HSE06-D3(BJ)//r²SCAN+rVV10 predicts that the reaction O-H* + O-Zr(NMe2)3* → (O)2Zr(NMe2)2* + HNMe2 (later ligand exchange; following O-H* + Zr(NMe2)4 → O-Zr(NMe2)3* + HNMe2; the grafted Zr is bonded to one O and one OH of the surface) on amorphous InGaZnO4 surface with an OH density of 6.9 nm⁻² (1.16 nm² cell) (remark: not checked against measurements; may be largely strain; one patch of a glass that a learned potential made; other bonds change too) has a reaction energy (to the separated products) of 0.06 eV, a reaction energy (to the adsorbed products, before desorption) of -0.83 eV and a desorption energy of the gaseous product of 0.89 eV.
ωB97M-V//ωB97X-D3(BJ) predicts that the gas-phase dissociative electron attachment e⁻ + Si(OMe)3(OiPr) → Si(OMe)2(OiPr)⁻ + OCH3 (remark: not checked against measurements) has a thermochemical threshold energy at 0 K of 3.79 eV.
rev-vdW-DF2 with HSE06 band edges predicts that a B-for-Mo substitution in rhombohedral MoS2 (with the pure elements as reservoirs) (remark: not checked against measurements) has a formation energy with Fermi level in mid gap of 4.75 eV and a most stable charge with Fermi level in mid gap of -1 e.
transition-state theory on r²SCAN+rVV10 gives the reaction O-[C4H12NSi]* + HfCp(OMe)3 → O-Hf(C5H5)(OMe)2* + [C4H12NSi]OMe (HfCp(OMe)3 = (cyclopentadienyl)trimethoxohafnium) at a full inhibitor layer of bis(dimethylamino)dimethylsilane (bound by SiMe2(NMe2)2 + H* → SiC4H12N* + C2H7N; 1.7 per nm²) on amorphous HfO2 surface with an OH density of 6.7 nm⁻² (1.19 nm² cell, gas at 10 Pa) (remark: not checked against measurements; no saddle was found; one patch of a glass that a learned potential made; the products lie above the transition state; with estimated vibrations) a log10 of the reaction probability per collision (250 °C) of -11.2.
optB88-vdW//rev-vdW-DF2 predicts that the reaction SiBr3I* → SiBr2I* + Br* on Si-terminated C49-TiSi2(021) (axes a < c < b) (remark: the same calculation in rev-vdW-DF2 missed its lab check) has an activation barrier from the adsorbed reactant of 0.21 eV and an energy of the transition state relative to the gas-phase reactant of -0.48 eV.
r2SCAN predicts that an O atom (bonded to 3 In and 1 Zn; 3.56 Å from the defect) at an O vacancy holding one H (charge -1; as H on metal; the missing O was bonded to 1 In, 1 Ga and 1 Zn; nearest metals Zn at 1.8 Å, In at 1.8 Å, In at 2.8 Å, In at 2.9 Å and Ga at 3.1 Å) in amorphous mixed oxide of indium, gallium and zinc in the atomic proportions 4:2:3 (remark: not checked against measurements; a learned potential made the glass; metals trap two of the electrons, and in HSE06 such forms are almost never as stable as charge +1; without the cell's charged background, about 0.2 eV higher per unit of positive charge; with the core hole its sign may differ) has an initial-state O 1s binding-energy shift (relative to its element's mean in the defect-free film) of -0.02 eV and an initial-state O 1s binding-energy shift (relative to the same atom without the defect) of -0.25 eV.
RPBE//rev-vdW-DF2 gives the reaction SiH3CH3* → CH3* + SiH3* on Ru(0001) (remark: it probably has a faster way to split; only an estimate, as no saddle converged; a reactant or product has no intact minimum) an energy of the transition state relative to the gas-phase reactant of -0.98 eV.
RPBE + Boltzmann transport with electron-phonon scattering gives B1 LuS (remark: the same calculation in r2SCAN missed its lab check on Hall coefficients for a constant mean free path; the phonons aren't converged) an ordinary weak-field Hall coefficient at 295 K (negative if electron-like) of -2.06 ×10⁻¹⁰ m³/C and a phonon-limited Hall mobility at 295 K of 5.9 cm²/(V s).
PBEsol + Boltzmann transport with a constant mean free path predicts that Ti5Al2C3 (R-3m) (r2SCAN structure) (remark: the same calculation in r2SCAN missed its lab check; so anisotropic that a polycrystal's value can lie far from the mean) has an apparent carrier density from the size of the mean Hall coefficient at 295 K of 6.49 ×10²² cm⁻³ and a Hall mobility at 295 K per nm of mean free path of 0.507 cm²/(V s).
HSE06 gives a regular Hf-O bond near the interface of orthorhombic Hf0.5Zr0.5O2(100) on amorphous SiO2 (0.2 Å into the orthorhombic Hf0.5Zr0.5O2 from interface 1, total charge 0, reaction: among the atoms of Hf-O + H2O, a step that breaks Hf-O, O-Si and O-H and forms O-H) (remark: one path at one site in one model; not checked against measurements) an energy of the initial state relative to the neutral site alone and H2O in the gas of -0.85 eV and an energy of the final state relative to the neutral site alone and H2O in the gas of -0.59 eV.
DD-PBE0 on HSE06 geometries predicts that a Ti-for-In substitution adjacent to the In vacancy in bixbyite In2O3 (Ia-3) (charge -1, spin 1/2, on the In site with 6 O at a mean 2.18 Å and the In site with 6 O at a mean 2.19 Å, about C1 symmetry, nucleus: In with 6 O at 2.11 to 2.23 Å, 2.23 Å from the atom with the most spin) (remark: this charge is never the stable one; the isotropic part lacks core polarization) has an isotropic ¹¹⁵In hyperfine coupling a of -141 MHz and an axial ¹¹⁵In hyperfine coupling b (A∥ = a + 2b) of 0.54 MHz.
detailed balance with unit sticking on r²SCAN+rVV10//rev-vdW-DF2 predicts that AlH3 adsorbed on Ir(111) (remark: the same calculation in rev-vdW-DF2 missed its lab check on binding energies; a bond is so stretched that an adsorbate may be little more than its pieces) has a log10 of the desorption rate constant in s⁻¹ (200 °C) of -34.4, a log10 of the desorption rate constant in s⁻¹ (300 °C) of -25.6 and a log10 of the desorption rate constant in s⁻¹ (400 °C) of -19.4.
r²SCAN+rVV10 predicts that the reaction Si-N + NH3 → Si-NH2 + H-N of one molecule with one Si-N bond in a-SiCN:H with 21 at.% H (modeled as Si46N32C26H28) (at one 1.84 Å bond picked for a low transition state, with the attacked Si bonded to 1 N and 3 C, and the leaving N to 3 Si at angles of 84° and 132° to the bond) (remark: barely checked against measurements; the glass is a bond-switching model; this glass's gap and easiest reactions may be those of defects; probably about 0.2 eV too low, to judge by coupled cluster on molecules) has a transition-state energy (relative to the free gas and the empty glass) of -0.08 eV and an activation barrier (from the molecule's lowest state beside the bond) of 0.28 eV.
r2SCAN gives interstitial H (charge 0; with one electron trapped on metals) in am-Ga2O3 (remark: not checked against measurements; a learned potential made the glass; such forms are almost never the stable ones; some sites may ionize in a larger cell) a standard deviation of the whole ESR pattern from In, Ga and H hyperfine splittings (mean over 4 sites) of 109.6 mT, a standard deviation of the whole ESR pattern from In, Ga and H hyperfine splittings (lowest of 4 sites) of 96.3 mT, a standard deviation of the whole ESR pattern from In, Ga and H hyperfine splittings (highest of 4 sites) of 130.1 mT and a scatter (1σ) of the standard deviation of the whole ESR pattern from In, Ga and H hyperfine splittings (over 4 sites) of 15.4 mT.
HSE06-D3//r²SCAN+rVV10 predicts that NO adsorbed on α-cristobalite SiO2(101) with 2.4 × 10¹⁴ OSiMe3 and 2.4 × 10¹⁴ OH per cm² (coverage 0.61 per nm², intact) (remark: not checked against measurements; one of several forms of this termination; at best metastable, as a reacted form is lower in r2SCAN+rVV10) has an adsorption energy (negative if bound) of -0.23 eV.
rev-vdW-DF2 gives Pt(acac)2 adsorbed on Si-terminated PtSi(011) (axes b < a < c) (acac: acetylacetonate) (remark: this method missed its lab check on binding energies) a harmonic free energy of adsorption at 10 Pa (200 °C) of -0.73 eV, a harmonic free energy of adsorption at 10 Pa (300 °C) of -0.45 eV and a harmonic free energy of adsorption at 10 Pa (400 °C) of -0.17 eV.